Simulation summary

| Crystal | Space group | Case | Functional | Remark | Result | experimental value |
|---|---|---|---|---|---|---|
| tetragonal Sr2BiF2 | I4/mmm | - | GAM | - | energy of formation -2.56 eV per atom | - |
| tetragonal YTiWIr2 | I-4m2 | - | PET-OMat-S (machine-learned potential) | - | bulk modulus 166 GPa | - |
| trigonal ZnO | P3m1 | - | optB88-vdW | - | computed band gap 0.80 eV | ZnO (phase not stated): band gap = 3.2 eV (probably optical gap) |
| trigonal Al2NP | P3m1 | (0001) in-plane biaxial strain of +0.5% | DFT-r2SCAN | without LO-TO splitting | top optical phonon 753 cm⁻¹ | - |
| tetragonal LiCuHgSnS4 | I-4 | - | DFT-r2SCAN | - | density 4.878 g/cm³; mean distance to the nearest neighbour 2.366 Å; lattice constant a 5.658 Å; lattice constant c 11.02 Å; mean distance from the Li site to its 4 nearest neighbours 2.427 Å | - |
| TiAlC2 | P4/mmm | on the lattice of HfAlC2 | DFT-PBEsol | - | density of states within about 0.2 eV of the Fermi level 0.552 states/eV per atom; mean Fermi velocity 4.254 10⁵ m/s | - |
| tetragonal K3NbO4 | I4/mmm | - | DFT-PBEsol | doubtful | mean electron mass 0.40 electron masses | - |
| trigonal SrCoO6Br | P312 | +1% axial strain in the [0001] direction | DFT-r2SCAN | - | mean transverse strain -0.167 % | - |
| monoclinic ordered In0.25Ga0.25Al0.5Sb | Cm | - | DFT-PBEsol | - | hole mass (harmonic mean over directions) 0.089 m_e; shear modulus (Hill average) 27.06 GPa; Young's modulus (Hill average) 68.81 GPa; Poisson's ratio (Hill average) 0.271; Vickers hardness (empirical estimate) 4.087 GPa | - |
| SrPtZn2 | R3m | - | PET-OMat-S (machine-learned potential) | - | energy of formation -0.56 eV per atom | - |
| rhombohedral TlPbTeI | R3m | - | DFT-PBEsol | - | elastic Debye temperature 120.3 K | - |
| Ga2AlP2As | Imm2 | +2% biaxial strain in the (010) plane | DFT-r2SCAN | without LO-TO splitting | top optical phonon 423 cm⁻¹ | - |